First-principles data

Compound & Symmetry & Method & Remark & Mixing energy relative to ZrTi2N4 and ZrV2N4 in the Cmcm structure [meV atom⁻¹] \\
\hline
monoclinic zirconium titanium vanadium nitride (Zr2Ti3VN8) & Cm, #8 & DFT (PBEsol) & doubtful: the cell and its end members may not have kept one structure & -13.34 \\
Zr2TiV3N8 & Cm & DFT (PBEsol) & doubtful: the cell and its end members may not have kept one structure & -2.888 \\